Computed values

* aqueous [Ga(C3H4N2)3(H2O)3]³⁺, octahedral, singlet, ligand bound by 3 ring N, protonated at ring N ×3; ligand, in any protonation state: imidazole: B3LYP-D4/C-PCM with no outer waters Ga–N(ring) bond length 2.006 angstrom, Ga–O(H2O) bond length 2.080 angstrom